DFT results

Calculations on a single Pt adatom on Pt(110)-(1×2), with missing rows with transition-state theory on RPBE with r2SCAN+rVV10's prefactor (remark: the same calculation in r2SCAN+rVV10 missed its lab check on barriers) yield a hopping rate per path in the easiest direction at 25 °C of 0.011 s⁻¹, a hopping rate per path in the easiest direction at 100 °C of 8.8 s⁻¹, a hopping rate per path in the easiest direction at 250 °C of 18000 s⁻¹ and a hopping rate per path in the easiest direction at 400 °C of 1.2e+06 s⁻¹.
Calculations on a single Co adatom on a pseudomorphic Cu overlayer two atomic layers thick on Co(0001) with transition-state theory on r2SCAN+rVV10 with RPBE's prefactor (remark: not checked against measurements; the added element's arrangement is assumed; only a scale, as the barrier is under 3 kT) yield a hopping rate per path in the easiest direction at 25 °C of 9.8e+11 s⁻¹, a hopping rate per path in the easiest direction at 100 °C of 1.1e+12 s⁻¹, a hopping rate per path in the easiest direction at 250 °C of 1.3e+12 s⁻¹ and a hopping rate per path in the easiest direction at 400 °C of 1.4e+12 s⁻¹.
Calculations on a lone H ad-atom on Cu(110) with transition-state theory on RPBE with r2SCAN+rVV10's prefactor (remark: the same calculation in r2SCAN+rVV10 missed its lab check on barriers; only a scale, as the barrier is under 3 kT) yield a hopping rate per path in the easiest direction at 400 °C of 1.6e+12 s⁻¹.
Calculations on a single W adatom on W(110) with transition-state theory on RPBE with r2SCAN+rVV10's prefactor (remark: the same calculation in r2SCAN+rVV10 missed its lab check on barriers) yield a hopping rate per path in the easiest direction at 25 °C of 0.00045 s⁻¹, a hopping rate per path in the easiest direction at 100 °C of 0.60 s⁻¹, a hopping rate per path in the easiest direction at 250 °C of 2200 s⁻¹ and a hopping rate per path in the easiest direction at 400 °C of 210000 s⁻¹.
Calculations on an isolated Au adatom on 2 ML of pseudomorphic Au on Ru(0001) with transition-state theory on r2SCAN+rVV10 (remark: not checked against measurements; the adatom is metastable, as it's lower once it enters or rearranges the surface; the added element's arrangement is assumed; the prefactor is assumed, and may be tenfold off; only a scale, as the barrier is under 3 kT) yield a hopping rate per path in the easiest direction at 100 °C of 5.4e+11 s⁻¹, a hopping rate per path in the easiest direction at 250 °C of 1.6e+12 s⁻¹ and a hopping rate per path in the easiest direction at 400 °C of 3.2e+12 s⁻¹.
With transition-state theory on PBEsol with r2SCAN+rVV10's prefactor, we obtain for a single Mo adatom on Mo(110) with Pt in a quarter of its top layer (remark: not checked against measurements; the added element's arrangement is assumed) a hopping rate per path in the easiest direction at 25 °C of 5.3e-06 s⁻¹, a hopping rate per path in the easiest direction at 100 °C of 0.019 s⁻¹, a hopping rate per path in the easiest direction at 250 °C of 210 s⁻¹ and a hopping rate per path in the easiest direction at 400 °C of 37000 s⁻¹.
Calculations on a single Mo adatom on the Ta_0.75Zr_0.25 top layer of Ta(110) with transition-state theory on r2SCAN+rVV10 (remark: not checked against measurements; the slab's magnetism may be an artefact; the added element's arrangement is assumed) yield a hopping rate per path in the easiest direction at 25 °C of 5.7e-11 s⁻¹, a hopping rate per path in the easiest direction at 100 °C of 2.3e-06 s⁻¹, a hopping rate per path in the easiest direction at 250 °C of 0.43 s⁻¹ and a hopping rate per path in the easiest direction at 400 °C of 360 s⁻¹.
With transition-state theory on r2SCAN+rVV10 with rev-vdW-DF2's prefactor, we obtain for an isolated Cu atom adsorbed on the bare Ta termination of θ-TaN(0001) (remark: this method missed its lab check on barriers; the slab's magnetism may be an artefact) a hopping rate per path in the easiest direction at 25 °C of 1.8e+09 s⁻¹, a hopping rate per path in the easiest direction at 100 °C of 7.4e+09 s⁻¹, a hopping rate per path in the easiest direction at 250 °C of 3.7e+10 s⁻¹ and a hopping rate per path in the easiest direction at 400 °C of 9e+10 s⁻¹.